DFT results

| Formula | System | Functional | Remark | Activation barrier [eV] | Reverse barrier (from the adsorbed products) [eV] | Overall barrier (largest rise from any state to a later one, desorption included) [eV] |
|---|---|---|---|---|---|---|
| amorphous SiO2 with a surface OH density of 4.1 nm⁻² | reaction O-H* + O-Ti(OEt)3* → (O)2Ti(OEt)2* + EtOH (later ligand exchange; following O-H* + Ti(OEt)4 → O-Ti(OEt)3* + EtOH; the grafted Ti is bonded to one O of the surface), 1.45 nm² cell | r²SCAN+rVV10 | this method missed its lab check on barriers; may be largely strain; one patch of a glass that a learned potential made | 0.58 | 0.54 | 1.15 |